First-principles data

MACE-MPA-0 (machine-learned potential) gives Hf2CoCu3Al2 (P3m1) a heat of formation of -0.4 eV/atom.

WC predicts that hexagonal MgPtGa (P63/mmc) (remark: doubtful: it includes the strain energy of another functional's geometry) has a heat of formation of -0.7 eV/atom.

DFT-PBEsol predicts that orthorhombic Li8ZrSnO8 (Amm2) has a heat of formation of -2.2 eV/atom.

PET-OMAD-S (machine-learned potential) gives orthorhombic KTlAu2I4 (I222) a heat of formation of -0.6 eV/atom.

DFT (LDA) gives tetragonal ZrNi2As2 (I4/mmm) a heat of formation of -0.6 eV/atom.

PET-OMat-S (machine-learned potential) gives orthorhombic Ba2BiInS5 (Cmc21) a heat of formation of -1.3 eV/atom.

DFT-r2SCAN gives triclinic Li7Sn (P-1) a heat of formation of -0.2 eV/atom.

DFT-HSE06 predicts that rhombohedral Fr4CdP2 (R-3m) has a heat of formation of -0.3 eV/atom.